DFT results

* Hf₃Si₂N₆ (P6₃/mmc): r2SCAN density 9.56 g/cm³, energy above competing phases 136 meV/atom, cohesive energy 6.70 eV/atom, states at Fermi level 0.07 per eV per atom
* NbGe2 (P6222): r2SCAN-L magnetic moment 0.00 μB/atom
* Ba₁₂Ga₃AlTe₂O₂₄ (Cmmm): r2SCAN+rVV10 volume 15.4 Å³/atom
* Ta3AlN (Cmcm), (001) surface: r2SCAN surface energy 2.30 J/m2
* LuRh (Pm-3m), (211) surface: r2SCAN work function 3.27 eV
* SbS₂ (C2/m): HSE06 calculated least direct gap 2.08 eV
* La3GeTe2 (P-3m1): r2SCAN+D4 bulk modulus 57 GPa
* Na2Si2O5 (I4cm): r2SCAN magnetic moment 0.00 μB/atom
* WO₃ (Pnma): HSE06 calculated band gap 2.70 eV [lab value: WO3 (P21/c): band gap = 2.7 eV (indirect)]
* HfSiTe (I4/mmm): r2SCAN+D4 magnetic moment 0.00 μB/atom
* tetragonal BaO₂ (I4/mmm): r2SCAN formation energy -2.09 eV/atom [lab value: formation enthalpy = -628 kJ/mol, or -2.17 eV/atom]
* CsCuSnS3 (C2/c): a learned potential, on slabs that it relaxed and DFT didn't mean surface energy of the equilibrium shape, from slabs that a learned potential relaxed and DFT didn't 0.31 J/m², share of the equilibrium shape on its main form of face, from slabs that a learned potential relaxed and DFT didn't 41 %, flatness of the equilibrium shape, from slabs that a learned potential relaxed and DFT didn't 1.74, elongation of the equilibrium shape, from slabs that a learned potential relaxed and DFT didn't 1.01, sphericity of the equilibrium shape, from slabs that a learned potential relaxed and DFT didn't 0.85
* KFe₈Sc₁₅S₃₂ (R-3m): r2SCAN formation energy -1.62 eV/atom
* Rh4Pd3 (R-3m): PBEsol volume 13.9 Å³/atom
* YNi₄Ru (Cmmm), (131) face: r2SCAN surface energy 2.07 J/m2
* AgAuIn₂Te₄ (I-42m), face: (0 0 1): a learned potential, on slabs that it relaxed and DFT didn't mean surface energy of the equilibrium shape, from slabs that a learned potential relaxed and DFT didn't 0.37 J/m², share of the equilibrium shape on its main form of face, from slabs that a learned potential relaxed and DFT didn't 81 %, flatness of the equilibrium shape, from slabs that a learned potential relaxed and DFT didn't 1.36, elongation of the equilibrium shape, from slabs that a learned potential relaxed and DFT didn't 1, sphericity of the equilibrium shape, from slabs that a learned potential relaxed and DFT didn't 0.89, share of the equilibrium shape on {001}, from slabs that a learned potential relaxed and DFT didn't 6 %